Formula	Symmetry	Theory	Result
TcBr<sub>3</sub> (technetium tribromide)	No. 193	r²SCAN+SOC	magnetic anisotropy ΔE 0.96 meV per magnetic atom
Ca<sub>2</sub>AuAl<sub>3</sub>	No. 194	r²SCAN	principal component of the electric field gradient at the gold site 0.71 ×10²¹ V/m²; EFG asymmetry parameter η at the Au site 0.00